Calculated properties

Formula, Space group, System, Method, Remark, Result, experiment
V2TaNbO8, "Pm, no. 6", spins ferromagnetic, vdW-DF-C09, -, magnetic moment 0.28 μ_B/atom, -
LuTaO4, "Cmmm, no. 65", -, LAK, doubtful, m_e* 0.99 m₀, -
Bi2O2S, "I4/mmm, no. 139", -, GGA-PBE, -, mean atomic volume 18.5 Å^3/atom, -
ordered Ge0.25Si0.75, "C2, no. 5", -, GGA-PBE, doubtful: the gap is so narrow that the bands may be crossed or inverted, calculated band gap 0.08 eV, -
CuPt-type In0.5Ga0.5As, -, -, PET-MAD-S 1.6 (machine-learned potential), -, mean atomic volume 25.7 Å^3/atom, -
ZrFeBC, P4mm, -, MACE-MPA-0 (machine-learned potential), -, c44 14.67 GPa, -
BaSrTi2O6, "Imm2, no. 44", -, GGA-PBEsol, -, formation energy per atom -3.27 eV/atom, -
wurtzite AlAs, "P6_3mc, no. 186", -, GW (G₀W₀@PBEsol), -, calculated lowest direct band-gap energy E_dir 2.545 eV, "AlAs (zincblende, F-43m): smallest direct gap = 3.03 eV (300 K, excitonic gap, high impurity content, photoluminescence)"